DFT results

Calculations on rhombohedral perovskite BiAlO₃ with r2SCAN meta-GGA yield a compression modulus of 133 GPa.
Calculations on Hf₃Zr₉O₄ (R32) with r2SCAN meta-GGA yield an E_form of -1.5 eV per atom.
With r2SCAN meta-GGA, we obtain for the (31-1) surface of Mg2Ge2As3P (C2) (remark: may be polar) a surface energy σ of 0.8 J m⁻².
Calculations on Zr₄InC₃(0001) surface (P6₃/mmc) with the study of adsorption in HSE06 (starting from r2SCAN's structures) yield a DFT-HSE06 adsorption energy of atomic hydrogen of -1.52 eV, a DFT-HSE06 adsorption energy of atomic nitrogen of -3.06 eV and a difference in adsorption energies (H minus N) at the HSE06 level of 1.535 eV.
Calculations on InGe₂SbTe₅(11-20) surface (P3m1) with r2SCAN+rVV10 yield a surface energy σ of 0.5 J m⁻².
With r2SCAN meta-GGA, we obtain for a neutral osmium vacancy (V_Os) in PaOs (Pm-3m) (Os-rich) a defect formation enthalpy ΔHf of 0.3 eV.
With r2SCAN+rVV10, we obtain for interstitial Na in Mg4Te3S (Pmm2) an effective volume of one added sodium atom of 12.1 Å^3 and a change in total magnetic moment of the cell on adding one Na atom of 0.00 μ_B.
With PET-MAD, on structures that it relaxed and DFT didn't, we obtain for the (001) surface of CaHf2Ir3 (P4/mmm) (remark: on (001)) an activation energy for dissociative chemisorption of H₂O(g) (ML potential energies and geometries) of 0.00 eV.
Calculations on GaAl₃ (Pm-3m) with r2SCAN meta-GGA yield an E_form of 0.1 eV per atom.
Calculations on Ba₁₅PbZr₄Ti₁₂O₄₈ (Cm) (ISPIN = 1) with HSE06 hybrid DFT yield an E_form of -3.2 eV per atom.
Calculations on CdBeSe₂ (I-42d) with r2SCAN+U, scaled to measurement yield a r2SCAN+U-derived photon energy of Mn(II) emission of 2.07 eV.
With r2SCAN+rVV10, we obtain for CaZrBi (P4/nmm) an E_form of -0.7 eV per atom.
Calculations on BaErAuSe3 (Cmcm) with PBEsol, harmonic yield a minimum PBEsol ω_opt at Γ (< 0 if imaginary) of 5 cm-1, a PBEsol wavenumber of the highest mode at q = 0 with no LO-TO correction of 186 cm-1, a PBEsol-calculated frequency of the lowest-lying cell-doubling phonon (negative for an unstable mode) of -13 cm-1, a PBEsol minimum phonon frequency ω_min (negative if imaginary, otherwise set to 0) of -13 cm-1 and a highest phonon frequency calculated with PBEsol of 189 cm-1.
With r2SCAN meta-GGA, we obtain for CuNi₂O₄(310) surface (Fd-3m) a surface energy σ of 1.3 J m⁻².
With r2SCAN meta-GGA, we obtain for the (0001) surface of LaHBrF (R-3m) a surface energy σ of 0.0 J m⁻².
With the study of a defect (r2SCAN, against HSE06's band edges, with one trapped carrier's self-interaction removed), we obtain for a tin dopant on an arsenic site (Sn_As) in AsIO₅ (Cc) a defect formation energy at mid-gap under the most favorable growth conditions of 1.14 eV.